The (110) facet of tetragonal Ti2CN [P4/mmm] (12.9 Å film) was studied in MACE-MPA-0 (machine-learned potential), where its specific surface energy equals 1.94 J/m2. The (11-20) facet of hexagonal ScTlS2 [P6_3/mmc] (5.7 Å film) was studied in DFT (PBE), where its specific surface energy equals 0.55 J/m2. Within PET-OMat-S (machine-learned potential), the (100) facet of tetragonal hafnium silicon selenide (HfSiSe) [P4/nmm] (7.2 Å film) is found to have a specific surface energy of 1.50 J/m2. Within r2SCAN meta-GGA, the (100) surface of RuO2 [P42/mnm] (4.5 Å film) (remark: doubtful: it includes the strain energy of another functional's geometry) is found to have a specific surface energy of 1.75 J/m2. The (110) surface of CoAl7 [P2/m] (12.1 Å film) was studied in r2SCAN meta-GGA (remark: doubtful: it includes the strain energy of another functional's geometry), where its specific surface energy equals 0.91 J/m2. Within DFT-LDA, the (010) surface of TiMoSi2 [P21/m] (7.9 Å film) is found to have a specific surface energy of 2.42 J/m2. Within SevenNet-0 (machine-learned potential), the (010) surface of In2GaAs2Sb [Imm2] (13.1 Å film) is found to have a specific surface energy of 0.46 J/m2. The (11-20) facet of rhombohedral NiPt [R-3m] (6.7 Å film) was studied in DFT (PBEsol), where its specific surface energy equals 2.38 J/m2.